[HSE06] FrY(CO3)2 (space group C2/c): computed least direct gap = 6.03 eV, computed band gap with spin-orbit coupling = 6.01 eV, computed least direct gap with spin-orbit coupling = 6.01 eV
[r2SCAN+rVV10] SrEuAuSb (space group F-43m), 197Au nuclear gamma resonance (NGR) spectrum: quadrupole splitting (Au) = 0.00 mm/s